Within DFT-r2SCAN, cubic Tm<sub>6</sub>Zn<sub>23</sub> (Fm-3m, no. 225) is found to have an average second-order on-site IFC of Tm atoms of 103 N/m and an average second-order on-site IFC of Zn atoms of 85 N/m.